First-principles data

Fr2CuF5 (P4/mmm) by PBEsol → density of states within about 0.2 eV of the Fermi energy 0.471 states/eV per atom, spin polarization around the Fermi energy 80.27 %, largest on-site spin moment 0.525 μ_B
PdZn3N (Pm-3m), lattice fixed to that of PdCu3N by OFR2 → density of states within about 0.2 eV of the Fermi energy 0.336 states/eV per atom
Ta4CN (P-3m1) by r2SCAN → density of states within about 0.2 eV of the Fermi energy 0.355 states/eV per atom, direction-averaged Drude plasma frequency 5.574 eV, bare in-plane plasma frequency ω_p,ab 5.254 eV, Drude ħω_p (c-axis component) 6.165 eV, direction-averaged ρλ 11.23 10⁻¹⁶ Ω m², resistivity–mean free path product in the basal plane 12.37 10⁻¹⁶ Ω m²
PbGe7 (P3m1) by MS2 → density of states within about 0.2 eV of the Fermi energy 0.137 states/eV per atom
MgTiPdIn (P4mm), lattice fixed to that of MgTiCuIn by LAK → density of states within about 0.2 eV of the Fermi energy 0.780 states/eV per atom, mean Fermi velocity ⟨v_F⟩ 3.170 10⁵ m/s
Ga2Sb (P63/mmc), +2.4% [0001] uniaxial strain, lateral dimensions fixed by HSE06 → density of states within about 0.2 eV of the Fermi energy 0.312 states/eV per atom, uniaxial stress (+ tensile, − compressive) 2.457 GPa
AgIr7 (P4/mmm) by HSE12 → density of states within about 0.2 eV of the Fermi energy 0.648 states/eV per atom
Hf3TiCN3 (Pm-3m) by WC → density of states within about 0.2 eV of the Fermi energy 0.363 states/eV per atom
CdHg2STe2 (C222) by HISS → density of states within about 0.2 eV of the Fermi energy 0.005 states/eV per atom
Hf2Si (I4/mcm), -1.2% isotropic strain within the (001) plane by PBEsol → density of states within about 0.2 eV of the Fermi energy 0.439 states/eV per atom, ΔE vs. the undeformed cell 5.324 meV atom⁻¹, average in-plane stress (tensile positive) -3.874 GPa
ordered Ti2Si0.5Sn0.5 (C2/m), lattice fixed to that of Ti4AlSn by HSE12s → density of states within about 0.2 eV of the Fermi energy 0.638 states/eV per atom
HfTaIn4 (P4/mmm), -1% biaxial strain in the (001) plane by HSE06 → density of states within about 0.2 eV of the Fermi energy 0.344 states/eV per atom, ΔE vs. the undeformed cell 2.874 meV atom⁻¹, average in-plane stress (tensile positive) -2.075 GPa
SrIrZn2 (R3m), -4.5% equibiaxial strain in (0001), other strain components zero by LDA → density of states within about 0.2 eV of the Fermi energy 0.403 states/eV per atom, mean Fermi velocity ⟨v_F⟩ 4.167 10⁵ m/s
WPtCu (P4/nmm), -1% isotropic strain within the (110) plane by HSE06 → density of states within about 0.2 eV of the Fermi energy 0.331 states/eV per atom, ΔE vs. the undeformed cell 2.498 meV atom⁻¹, average in-plane stress (tensile positive) -2.886 GPa
Ba2MnZn2As2O2 (I4/mmm), +0.5% isotropic strain within the (001) plane by AM05 → density of states within about 0.2 eV of the Fermi energy 0.249 states/eV per atom, spin polarization around the Fermi energy -64.37 %, largest on-site spin moment 4.207 μ_B
TaTe2 (R3m) by rVV10 → density of states within about 0.2 eV of the Fermi energy 0.941 states/eV per atom, mean Fermi velocity ⟨v_F⟩ 2.558 10⁵ m/s